DFT results

Within GFN1-xTB (tight binding), ordered Ge0.3Si0.7 [Imm2] (under biaxial strain of +3% in the (001) plane, other dimensions fixed) is found to have a m_h* (harmonic average over directions) of 0.230 m_0, a strain energy per atom of 20.20 meV per atom and a mean in-plane normal stress in the tension-positive convention of 4.293 GPa. CdSnO2 [P4mm] (in the MgSnO2 lattice) was studied in PBE+D3(BJ), where its m_h* (harmonic average over directions) equals 1.064 m_0. Within PBE, ScTaO4 (scandium tantalate) [Cmc21] (remark: doubtful) is found to have a m_h* (harmonic average over directions) of 1.437 m_0. Al3B5N8 [Amm2] (at 6 GPa) was studied in r2SCAN+D3(BJ) (remark: doubtful), where its m_h* (harmonic average over directions) equals 1.026 m_0. Within PBEsol, In2GaAl3N6 [Cm] (uniaxial strain ε = +1.2% along [100]) (remark: doubtful) is found to have a m_h* (harmonic average over directions) of 0.579 m_0. GeSi2N4 [P21/m] (under biaxial strain of +1% in the (010) plane, other dimensions fixed) was studied in GFN1-xTB (tight binding), where its m_h* (harmonic average over directions) equals 2.119 m_0, its strain energy per atom equals 2.955 meV per atom and its mean in-plane normal stress in the tension-positive convention equals 3.896 GPa. SnSi5C6 [C2] (at 20 GPa) was studied in LDA, where its m_h* (harmonic average over directions) equals 0.574 m_0. Within PBEsol, InSc3O6 [Cm] (under biaxial strain of +3.6% in the (010) plane, other dimensions fixed) is found to have a m_h* (harmonic average over directions) of 3.284 m_0, a strain energy per atom of 32.52 meV per atom and a mean in-plane normal stress in the tension-positive convention of 10.97 GPa.